First-principles data

crystal  symmetry  system  method  remark  result
Sn2GeSi5  Pm  +3% biaxial strain in the (100) plane  r²SCAN  -  length of lattice vector a 6.974 Å; b-axis length 4.184 Å; lattice constant c 7.277 Å; D_calc 3.758 g/cc; avg. NN distance rNN 2.460 Å; minimum first-shell distance around Si 2.385 Å
fluorite-type nickel disilicide  -  (001)-plane biaxial strain: +1.5%  LDA  without LO-TO splitting  ω_max(Γ) 359 cm⁻¹
HfZr2GeO8  No. 115  -  PBEsol  -  length of lattice vector a 3.513 Å; lattice constant c 10.51 Å; D_calc 7.194 g/cc; avg. NN distance rNN 2.008 Å; minimum first-shell distance around Ge 1.965 Å; d_max from Ge to its first coordination shell 1.965 Å
InGaNAs  No. 156  -  PBE  -  density of states within about 0.2 eV of the Fermi energy 0.113 states/eV per atom
L12 NiPt3  Pm-3m  -  PBEsol  -  density of states within about 0.2 eV of the Fermi energy 1.582 states/eV per atom; electron spin polarization in an energy window around EF -43.95 %; G_VRH 99.29 GPa; Young's modulus (Voigt–Reuss–Hill average) 265.4 GPa; C11 368.8 GPa; C12 221.4 GPa
Tl3BiCl6  No. 225  -  HSE06@PBE  -  theoretical direct band gap 2.423 eV
Cu2In5  No. 139  under 6 GPa  PET-OMat-S (machine-learned potential)  -  atomic volume 19.8 Å³/atom
tin disulfide (SnS2)  -  freestanding sheet, both in-plane lattice constants changed by +0.75%  PBE+D3(BJ)  -  theoretical energy band gap 1.59 eV